Simulation summary

| Formula | Space group | Case | Functional | Result |
|---|---|---|---|---|
| NbVN2 | Pmm2 | - | PBEsol | lowest zone-centre optic mode frequency (negative when imaginary) 263.7 1/cm |
| Al5P3As2 | I-4m2 | -2.25% biaxial strain in the (110) plane, other dimensions held | r2SCAN | lowest zone-centre optic mode frequency (negative when imaginary) 85.85 1/cm; average ε_∞ 7.596; n_avg (long-wavelength limit, mean over directions) 2.756 |
| tetragonal rutile vanadium dioxide | - | - | PBE | lowest zone-centre optic mode frequency (negative when imaginary) -253.2 1/cm |
| Na3LiI4 | P-43m | - | PBEsol | lowest zone-centre optic mode frequency (negative when imaginary) 23.30 1/cm; average ε_∞ 2.801 |
| GdScIr4 | F-43m | - | PET-OMat-S (machine-learned potential) | lowest zone-centre optic mode frequency (negative when imaginary) 14.12 1/cm |
| hexagonal zinc(II) selenide | - | - | r2SCAN | lowest zone-centre optic mode frequency (negative when imaginary) 55.20 1/cm |
| Sc3InAl2N6 | Cm | -0.75% biaxial strain in the (001) plane | PBEsol | lowest zone-centre optic mode frequency (negative when imaginary) 141.2 1/cm |
| LaAuO2 | R-3m | - | revPBE+D3(BJ)+U | lowest zone-centre optic mode frequency (negative when imaginary) 80.73 1/cm |
| B1 vanadium monocarbide | - | +0.8% biaxial strain in the (001) plane | PET-MAD-S 1.6 (machine-learned potential) | lowest zone-centre optic mode frequency (negative when imaginary) 480.6 1/cm |
| Hf2Mo2C3N | R3m | - | PET-MAD-S 1.6 (machine-learned potential) | lowest zone-centre optic mode frequency (negative when imaginary) 76.34 1/cm |
| Cu6SnPb | Pmm2 | - | PET-MAD-S 1.6 (machine-learned potential) | lowest zone-centre optic mode frequency (negative when imaginary) 70.58 1/cm |
| tantalum(IV) sulfide (TaS2) | - | atomically thin sheet, -0.75% biaxial strain in its plane | PBE | lowest zone-centre optic mode frequency (negative when imaginary) 221.4 1/cm |
| α-quartz silicon dioxide | P3_221 | +3% uniaxial strain along [1-100] | WC | lowest zone-centre optic mode frequency (negative when imaginary) 117.2 1/cm |
| chalcopyrite silver indium diselenide | - | - | r2SCAN | lowest zone-centre optic mode frequency (negative when imaginary) 24.26 1/cm |
| B4NPAs2 | P-42m | - | PET-OMat-S (machine-learned potential) | lowest zone-centre optic mode frequency (negative when imaginary) 203.6 1/cm |
| wurtzite aluminium phosphide | P6_3mc | - | PET-MAD-S 1.6 (machine-learned potential) | lowest zone-centre optic mode frequency (negative when imaginary) 113.3 1/cm |
| MgScSe2I | I-4m2 | - | r2SCAN | lowest zone-centre optic mode frequency (negative when imaginary) 34.32 1/cm |
| Ga5AlN6 | Cm | - | SevenNet-l3i5 (machine-learned potential) | lowest zone-centre optic mode frequency (negative when imaginary) 138.8 1/cm |
| niobium disulphide (NbS2) | P-3m1 | - | PBE+D3(BJ) | lowest zone-centre optic mode frequency (negative when imaginary) 234.8 1/cm |
| HfTiV2Si4 | Pm | - | PET-OMat-S (machine-learned potential) | lowest zone-centre optic mode frequency (negative when imaginary) 142.7 1/cm |
| PdNiSn2 | Pmn2_1 | - | MACE-MPA-0 (machine-learned potential) | lowest zone-centre optic mode frequency (negative when imaginary) 63.41 1/cm |
| CaCo2ZrO6 | R32 | - | MACE-MPA-0 (machine-learned potential) | lowest zone-centre optic mode frequency (negative when imaginary) -223.1 1/cm |
| YLuO3 | P3m1 | on the lattice of LaLuO3 | PBEsol | lowest zone-centre optic mode frequency (negative when imaginary) 102.0 1/cm; average ε_∞ 4.422; n_avg (long-wavelength limit, mean over directions) 2.103; Δn (n_e − n_o) -0.021 |
| Cd2SSe | P-6m2 | +2.4% biaxial strain in the (0001) plane, other dimensions held | r2SCAN | lowest zone-centre optic mode frequency (negative when imaginary) 43.67 1/cm |